Calculated properties

Compound; Symmetry; Functional; Remark; net magnetization [μB per atom]
tetragonal CaZnSn2; P4/nmm, no. 129; DFT (r2SCAN); -; 0.00
tetragonal Sr5O4; P4/nmm, no. 129; DFT (r2SCAN); the magnetic order is undecided; 0.02